Computed values

MoCrC2 (P63/mmc) (-0.5% biaxial strain in the (0001) plane) was studied in DFT (PBEsol), where its relative change in the (0001) interplanar spacing equals 0.257 %. Within DFT (PBEsol), Co$_3$Mn$_2$S$_2$ (R-3m, #166) (-1.5% isotropic strain within the (0001) plane) is found to have a relative change in the (0001) interplanar spacing of 1.024 %. La5YO9 (P3m1) (-2.4% biaxial strain in the (0001) plane) was studied in DFT (PBE), where its relative change in the (0001) interplanar spacing equals 2.839 %. W$_2$Mo (P-3m1, #164) (+3% isotropic strain within the (0001) plane) was studied in DFT (PBEsol), where its relative change in the (0001) interplanar spacing equals -2.243 %. Au$_4$Li (R-3m, #166) (-0.5% isotropic strain within the (0001) plane) was studied in DFT (PBE), where its relative change in the (0001) interplanar spacing equals 0.724 %. Sn$_3$Ge$_3$N$_8$ (R3, #146) (-1.6% isotropic strain within the (0001) plane) was studied in DFT (PBEsol), where its relative change in the (0001) interplanar spacing equals 0.744 %. FeCoNi (P3m1, #156) (+0.5% isotropic strain within the (0001) plane) was studied in DFT (PBE), where its relative change in the (0001) interplanar spacing equals -0.327 %. Within DFT (PBEsol), Ga$_2$Al$_2$AsSb$_3$ (R3m, #160) (-1% isotropic strain within the (0001) plane) is found to have a relative change in the (0001) interplanar spacing of 0.549 %. Mg$_2$ZnO$_3$ (P-3m1, #164) (+1.2% isotropic strain within the (0001) plane) was studied in DFT (r2SCAN), where its relative change in the (0001) interplanar spacing equals -0.593 %. Within DFT (PBE), MgCdSiGeO$_6$ (R3, #146) (+1.5% isotropic strain within the (0001) plane) is found to have a relative change in the (0001) interplanar spacing of -0.872 %. Within DFT (PBE), HfTaCSi (R3m) (+2.4% biaxial strain in the (0001) plane) is found to have a relative change in the (0001) interplanar spacing of -3.199 %. Within rev-vdW-DF2, TaWSe$_4$ (P-6m2, #187) (+3% isotropic strain within the (0001) plane) is found to have a relative change in the (0001) interplanar spacing of -1.053 %. Within DFT (r2SCAN), Ge$_7$C (P3m1, #156) (+0.8% isotropic strain within the (0001) plane) is found to have a relative change in the (0001) interplanar spacing of -0.205 %. Within PBE+D3(BJ), InSbSe$_2$Te (R3m, #160) (+2% isotropic strain within the (0001) plane) is found to have a relative change in the (0001) interplanar spacing of -2.496 %. ZrSiC$_2$ (P6$_3$mc, #186) (+1% isotropic strain within the (0001) plane) was studied in DFT (PBEsol), where its relative change in the (0001) interplanar spacing equals -0.540 %. CdAl2HfO6 (P-3m1) (+3% biaxial strain in the (0001) plane) was studied in DFT (PBE), where its relative change in the (0001) interplanar spacing equals -2.689 %. HgGaSn$_2$O$_6$ (R3, #146) (+3% isotropic strain within the (0001) plane) was studied in DFT (PBEsol), where its relative change in the (0001) interplanar spacing equals -3.064 %. Lu$_2$YSc$_3$O$_9$ (P3m1, #156) (-3% isotropic strain within the (0001) plane) was studied in DFT (r2SCAN), where its relative change in the (0001) interplanar spacing equals 3.631 %. Ge$_3$Si$_3$N$_8$ (P-6, #174) (+1.2% isotropic strain within the (0001) plane) was studied in DFT (PBE), where its relative change in the (0001) interplanar spacing equals -0.454 %. Within DFT (PBE), CoAg$_3$ (P-6m2, #187) (+1% isotropic strain within the (0001) plane) is found to have a relative change in the (0001) interplanar spacing of -0.919 %. HgZn$_3$S$_4$ (P3m1, #156) (+0.75% isotropic strain within the (0001) plane) was studied in DFT (PBE), where its relative change in the (0001) interplanar spacing equals -0.479 %. MgLu4Pd2Zn (R-3m) (+1.2% biaxial strain in the (0001) plane) was studied in DFT (PBE), where its relative change in the (0001) interplanar spacing equals -0.974 %. Within DFT (PBEsol), ScInGa2O6 (R3) (+1.6% biaxial strain in the (0001) plane) is found to have a relative change in the (0001) interplanar spacing of -1.412 %. YTiZr2 (P3m1) (-1.5% biaxial strain in the (0001) plane) was studied in DFT (PBE), where its relative change in the (0001) interplanar spacing equals 1.170 %.